Calculations on interstitial H near the interface of amorphous HfO2 on amorphous SiO2 (0.8 Å into the amorphous HfO2 from interface 1, bonded to 1 O at charge +1, bonded to 2 Hf at charge -1) with TASK (remark: one site in one model; shallow levels aren't counted) yield a stable charge state at the a-HfO<sub>2</sub> VBM of 1 e and an equilibrium defect charge in the n-type limit, E<sub>F</sub> = E<sub>C</sub> of amorphous HfO<sub>2</sub> of -1 e.